Co3Cu3Sb2 in No. 38 / PET-OMat-S (machine-learned potential) / heat of formation 0.13 eV per atom
Rb2AgHoF6 in No. 124 / GGA-PBEsol / mass density 4.975 g/cc / nearest-neighbor distance averaged over all atoms 2.300 Å / unit cell dimension a 6.479 Å / c lattice constant 8.868 Å
ordered ZrFe4Si0.5Ge1.5 in No. 38, spins ferromagnetic / r²SCAN / heat of formation -0.27 eV per atom
GaAl5P4As2 in Cm, +2% biaxial strain in the (001) plane / GGA-PBEsol / computed minimum vertical band gap 1.291 eV
LaNa3Te3 in No. 148 / GGA-PBEsol / median photon energy hν for optical transitions 4.177 eV
Sc3SnO2 in P63/mmc, +2.25% shear strain between [0001] and [1-100] / TM / density of electronic states g(E) within roughly 0.4 eV on either side of the Fermi level 0.474 states/eV per atom
Rb2MnFeC6N6 in Fm-3m, -0.5% uniaxial strain along [111] / r²SCAN / density of electronic states g(E) within roughly 0.4 eV on either side of the Fermi level 0.257 states/eV per atom / spin polarization around the Fermi energy -99.98 % / highest spin magnetic moment among all atomic sites 1.006 Bohr magnetons / strain energy per atom 0.024 meV atom⁻¹ / uniaxial stress (tension positive) -0.079 GPa
Ta2V2CrRh in Pm / r²SCAN / density of electronic states g(E) within roughly 0.4 eV on either side of the Fermi level 0.702 states/eV per atom
WTe2F in No. 166 / PET-OMat-S (machine-learned potential) / volume per atom 23.0 Å3/atom
BaAl2PbO6 in No. 14, at 2.5 GPa / PET-OMAD-S (machine-learned potential) / volume per atom 13.7 Å3/atom
TaW2Ti4V2 in No. 12 / MACE-MPA-0 (machine-learned potential) / minimum optical phonon frequency ω_min at the Γ point (imaginary modes negative) 93.61 cm^-1
Mg2Pd5Ag3Au2 in No. 8 / TM / volume per atom 15.8 Å3/atom
CdPd5Zn2 in No. 131 / PBEsol+DMFT / largest screened d-shell local moment in the paramagnetic phase 0.015 Bohr magnetons / max. d-shell μ_inst 0.542 Bohr magnetons / quasiparticle mass enhancement factor m*/mb 1.005
Mg3Cd2HgSe6 in No. 156, at 8 GPa / HSE / volume per atom 24.5 Å3/atom
Ga5Al2As3Sb4 in R3m / SevenNet-0 (machine-learned potential) / volume per atom 27.3 Å3/atom
TiRhCuSn in No. 216 / GGA-PBEsol / volume per atom 15.1 Å3/atom
SrO2 in No. 139, at 12 GPa / r²SCAN / electron band mass 0.56 m_0
Ag2ZnGeTe4 in No. 121 / GGA-PBEsol / minimum optical phonon frequency ω_min at the Γ point (imaginary modes negative) 31.12 cm^-1
La2InO2 in I4/mmm / DFT-LDA (remark: doubtful: it relaxed to a cell whose proportions differ from the given one's by over 8%) / volume per atom 22.2 Å3/atom
MgTi2O4 spinel in No. 227, +2.4% uniaxial strain along [111] / r²SCAN / computed band gap 0.00 eV
Sc2BiSbO8 in No. 65 / mTASK / computed band gap 1.69 eV
Y3ScO6 in R-3, +4.5% uniaxial strain along [0001] / HSE06+BSE / RI at 589 nm (incl. excitons) 2.060
Mn2Rh3As in No. 164, on the lattice of Mn2Rh3Sb / PBEsol+SOC / magnetic moment per atom 1.62 μB per atom
Zr3SnSe6Te2 in No. 1 / rev-vdW-DF2 / density of electronic states g(E) within roughly 0.4 eV on either side of the Fermi level 0.302 states/eV per atom
Sr2CuF6 in Cmce, -1% uniaxial strain along [100] / r²SCAN / magnetic moment per atom 0.11 μB per atom
Mg2ScTiIr2Zn2 in No. 115 / r2SCAN+SOC / heat of formation -0.53 eV per atom
WSnTe4 in Cm / HSE / computed band gap 0.00 eV
rock-salt InP in Fm-3m / DFT-LDA / bulk modulus B0 90 GPa [expt.: bulk modulus = 130 GPa (NaCl, high-pressure phase, extrapolated to zero pressure, ADXD)]
GaAl4PAs4 in Imm2, on the lattice of InAl4PAs4 / r²SCAN / bulk modulus B0 64 GPa
Hg3SeTe2 in No. 119, at 4 GPa / r²SCAN (remark: without LO-TO splitting) / highest-frequency Γ mode without LO–TO splitting 166 cm^-1
V2AlN in P63/mmc / AM05 / computed band gap 0.00 eV
KReF6 in No. 225 / DFT-LDA (remark: doubtful: it includes the strain energy of another functional's geometry) / heat of formation -2.54 eV per atom